Computed values

The initial uptake of tetrakis(ethylmethylamido)hafnium after the inhibitor bis(dimethylamino)dimethylsilane (100 Pa; a full layer wherever it stays) on bare W(110) versus amorphous SiO2 with 4.1 OH per nm² (precursor at 10 Pa) was studied in transition-state theory on rev-vdW-DF2//r2SCAN+rVV10 (no better than guessing on published processes) (remark: this method missed its lab check on sticking probabilities; first steps on ideal surfaces, not a film's selectivity; one patch of a glass that a learned potential made; the slab has a lower form; this approach missed its lab check on selectivity; uptake on SiO2 is rough; uptake on W(110) may be too high), where its decadic logarithm of the uptake rate ratio r(W(110))/r(SiO2) at 150 °C equals -6.2 and its decadic logarithm of the uptake rate ratio r(W(110))/r(SiO2) at 250 °C equals -4.9.